DFT results

At the HSE level, the (010) surface of LaYS3 in P21/m (11.9 Å film) shows a surface energy of 0.8 J/m2.
According to GGA-PBEsol, the (1 0 0) surface plane of TiAu$_4$ in I4/m (12.9 Å thick film) has a surface energy of 1.9 J/m2.
At the EAM (force field) level, the (10$\bar{1}$0) surface plane of Ta$_2$NiAl$_3$ in P6$_3$/mmc (4.4 Å thick film) shows a surface energy of 1.3 J/m2.
At the r²SCAN level, the (0 1 0) surface plane of FeNiB$_2$ in P2$_1$/m (7.5 Å thick film) (remark: doubtful: it includes the strain energy of another functional's geometry) shows a surface energy of 2.8 J/m2.